orthorhombic Hf3TiC2N2 (Pmm2) by GGA-PBEsol → resistivity at 300 K 12.5 μΩ cm